Simulation summary

HSE03 gives the LaLiO4V(100) surface in P4/nmm (film 7.6 angstroms in thickness) a total magnetic moment per atom of 0.1 μ_B/atom.